Computed values

DFT-HSE06 gives a (001)-cut slab of Pd2Au4In3 intermetallic (≈8-Å-thick layer with the outermost In substituted by Sn, indices in the ordered crystal's lattice basis) a density of states within about 0.2 eV of the Fermi level of 0.289 states/eV per atom.